[r²SCAN] MgCdZn3S5 (R3m), +2% biaxial strain in the (0001) plane, other dimensions held (remark: without LO-TO splitting): top zone-centre optical mode = 380 cm-1
[r²SCAN] Cu2GaBS4 (I-4), +4.5% uniaxial strain along [100], other dimensions held (remark: without LO-TO splitting): top zone-centre optical mode = 572 cm-1